Simulation summary

formula & space group & method & second-order elastic constant C$_{13}$ [GPa] & second-order elastic constant C$_{33}$ [GPa] & second-order elastic constant C$_{44}$ [GPa] \\
\hline
Ba2IrO4 & I4/mmm & HSE06 & 63.65 & 195.4 & 46.01 \\